Calculated properties

[HSE06] O vacancy with added F near the HfO2/GaN(0001) interface, 0.8 Å into the amorphous HfO2 from interface 1, the Ga face, (0001), of GaN against HfO2 (remark: one site in one model; includes a wider rearrangement of the stack; a lower structure may be missing; not checked against measurements): EB for F relative to F_i 4.2 Å into a-HfO2 (EF at GaN VBM, EB > 0 bound) = 2.73 eV, energy gained by binding F, relative to interstitial F 4.2 Å into a-HfO2, for EF at the centre of the GaN gap = 2.73 eV